DFT results

4H-SiC (P6_3mc, #186), phosphorus–vacancy defect pair (P_Si–V_C), 4H polytype, charge +2, spin 1/2, on the quasi-cubic site of C and the quasi-cubic site of Si, about C3v symmetry, nucleus: Si with 4 C at 1.88 to 1.89 Å, 4.43 Å from the atom with the most spin, mean of 3 alike / DD-PBE0 on HSE06 geometries (remark: the isotropic part lacks core polarization) / ²⁹Si isotropic hf coupling (A_xx + A_yy + A_zz)/3: -6.30 MHz / axial spin-dipolar term b of the ²⁹Si A-tensor (A∥ = a_iso + 2b): -0.31 MHz
diamond cubic Si, gold–hydrogen defect pair (Au_Si–H_i), charge -1, spin 1/2, about C1 symmetry, nucleus: Si with 3 Si at 2.32 to 2.35 Å, 1 Au at 2.45 Å and 1 H at 2.62 Å, with the most spin / HSE06 (remark: the isotropic part lacks core polarization) / ²⁹Si isotropic hf coupling (A_xx + A_yy + A_zz)/3: -111 MHz / axial spin-dipolar term b of the ²⁹Si A-tensor (A∥ = a_iso + 2b): -27.2 MHz
β-Si3N4, gold at the silicon position (Au_Si), charge -2, spin 1/2, about C1 symmetry, nucleus: Si with 4 N at 1.67 to 1.75 Å, 3.14 Å from the atom with the most spin / HSE06 (remark: the isotropic part lacks core polarization) / ²⁹Si isotropic hf coupling (A_xx + A_yy + A_zz)/3: 3.21 MHz / axial spin-dipolar term b of the ²⁹Si A-tensor (A∥ = a_iso + 2b): -2.14 MHz